First-principles data

DFT (r2SCAN) run on orthorhombic AuZrGe in Pnma finished: density of electronic states at ε_F = 0.40 per eV per atom
DFT (r2SCAN) run on hexagonal Zn₆TaTi₂ in P6/mmm finished: density of electronic states at ε_F = 0.55 per eV per atom